Compound; Case; Theory; Remark; Result
dissociation of adsorbed Hacac into adsorbed acac and H on Ru(10-15); Hacac: acetylacetone (enol), acac: acetylacetonate; optB88-vdW//rev-vdW-DF2; the same calculation in rev-vdW-DF2 missed its lab check; "activation energy (E_a) relative to the adsorbed reactant state 0.66 eV; transition-state energy relative to the gas-phase reactant -1.77 eV"
CH3CHCH* → CH3CCH* + H* on Ir(111); -; RPBE//rev-vdW-DF2; -; activation energy (E_a) relative to the adsorbed reactant state 0.32 eV
elementary step Al(CH3)3* → Al(CH3)2* + CH3* on Mo(110) at an Br precoverage of 5.3 nm⁻²; 1.12 nm² surface supercell; RPBE//rev-vdW-DF2; "the layer rearranges into a higher form than its reference, and a lower one may exist; an adsorbed state may be short-lived; the reactant is unbound in this method, so this means little"; activation energy (E_a) relative to the adsorbed reactant state 0.21 eV
the reaction Al(iPr-amd)(CH3)2* → Al(iPr-amd)(CH3)* + CH3* on Al/Co-terminated CoAl(110); iPr-amd: N,N'-diisopropylacetamidinate; r²SCAN+rVV10//rev-vdW-DF2; "the same calculation in rev-vdW-DF2 missed its lab check; the slab's lower magnetic state isn't used; the top lies below the separated reactants or products"; "activation energy (E_a) relative to the adsorbed reactant state -0.13 eV; transition-state energy relative to the gas-phase reactant -1.73 eV"
CHCHCHC* → CHCHC* + CH* on Rh(111); -; r²SCAN+rVV10//rev-vdW-DF2; "the same calculation in rev-vdW-DF2 missed its lab check; the slab's lower magnetic state isn't used"; activation energy (E_a) relative to the adsorbed reactant state 0.96 eV